{"compound": "tetragonal MgBeZn2O4", "space_group": "I-42m, #121", "system": "(100) surface plane, 11.0 Å thick", "method": "DFT-HSE06", "IP [eV]": 7.11}
{"compound": "orthorhombic SnSi3", "space_group": "Imm2, #44", "system": "(010) surface plane, H-terminated 19.8 Å slab", "method": "r2SCAN+rVV10", "IP [eV]": 4.39}
{"compound": "orthorhombic Hg2Zn3S2Te3", "space_group": "Imm2, #44", "system": "(010) surface plane, 6.4 Å thick", "method": "MS0", "IP [eV]": 4.77}
{"compound": "orthorhombic Pb3Sn2Se5", "space_group": "Immm, #71", "system": "(010) surface plane, 9.1 Å thick", "method": "DFT-PBEsol", "IP [eV]": 4.28}
{"compound": "Cs2PaF7", "space_group": "C2/c", "system": "(001) surface, 10.4 Å film", "method": "HISS", "IP [eV]": 10.15}
{"compound": "trigonal CsNaPH", "space_group": "P3m1, #156", "system": "(11-20) surface plane, 15.2 Å thick", "method": "DFT-HSE06", "IP [eV]": 3.24}
{"compound": "orthorhombic NaCdAs", "space_group": "Pnma, #62", "system": "(010) surface plane, 8.9 Å thick", "method": "DFT-PBEsol", "IP [eV]": 3.86}
{"compound": "TlHBr2", "system": "(100) slab, ~7 Å thick, indexed on the ordered crystal's axes, outermost Br replaced by Cl", "method": "BEEF-vdW", "IP [eV]": 6.38}
{"compound": "monoclinic ZrSnO4", "space_group": "C2/c, #15", "system": "(001) surface plane, 7.6 Å thick", "method": "HISS", "IP [eV]": 8.05}
{"compound": "rhombohedral In5NP2Sb2", "space_group": "R3m, #160", "system": "(11-20) surface plane, 6.3 Å thick", "method": "rev-vdW-DF2", "remark": "doubtful: the cells may differ in a second way, such as a distortion that only some of them made, so their differences needn't come from the stated change", "IP [eV]": 5.04}
{"compound": "CoCrO4", "space_group": "Cmcm", "system": "(110) surface, 8.9 Å film", "method": "r2SCAN+rVV10", "IP [eV]": 5.68}
{"compound": "rhombohedral CsSrBr3 (cesium strontium bromide)", "space_group": "R-3, #148", "system": "(10-11) surface plane, 13.4 Å thick", "method": "sX-LDA", "IP [eV]": 6.75}
{"compound": "orthorhombic Sc2S2Se", "space_group": "Immm, #71", "system": "(100) surface plane, 3.7 Å thick", "method": "DFT-r2SCAN", "IP [eV]": 5.87}
{"compound": "monoclinic Bi2Ti2O7 (bismuth pyrotitanate)", "space_group": "C2/m, #12", "system": "(110) surface plane, 16.7 Å thick", "method": "DFT-r2SCAN", "IP [eV]": 6.42}
{"compound": "orthorhombic Cd2HgS3", "space_group": "Cmc2_1, #36", "system": "(010) surface plane, 7.2 Å thick", "method": "DFT-HSE06", "IP [eV]": 6.40}
{"compound": "Ba2PdPH", "space_group": "P21/m", "system": "(010) surface, 4.4 Å film", "method": "DFT (LDA)", "IP [eV]": 3.08}
{"compound": "LaRh2B2N", "space_group": "I4/mmm", "system": "(100) surface, 3.9 Å film", "method": "r2SCAN+rVV10", "IP [eV]": 4.04}
{"compound": "Ag2CdSiS3Te", "space_group": "Cm", "system": "(010) surface, 15.7 Å film", "method": "DFT-PBEsol", "IP [eV]": 5.68}
{"compound": "orthorhombic BeCd2O3", "space_group": "Cmc2_1, #36", "system": "(110) surface plane, 5.0 Å thick", "method": "HSE12", "IP [eV]": 6.34}
{"compound": "monoclinic MgZn3S4", "space_group": "Cm, #8", "system": "(010) surface plane, 3.8 Å thick", "method": "r2SCAN+D3(BJ)", "IP [eV]": 6.64}
{"compound": "tetragonal K3NiO2", "space_group": "P4_2/mnm, #136", "system": "(100) surface plane, 9.0 Å thick", "method": "r2SCAN+rVV10", "IP [eV]": 1.90}
{"compound": "anatase HfO2", "space_group": "I41/amd", "system": "(110) surface, 7.0 Å film", "method": "HSE06@PBE", "IP [eV]": 7.14}
{"compound": "monoclinic KCl2", "space_group": "C2/m, #12", "system": "(010) surface plane, 8.6 Å thick", "method": "TASK", "IP [eV]": 6.22}
{"compound": "BaAlSnH", "system": "(11-20) slab, ~11 Å thick, indexed on the ordered crystal's axes, outermost H replaced by F", "method": "DFT-HSE06", "IP [eV]": 4.09}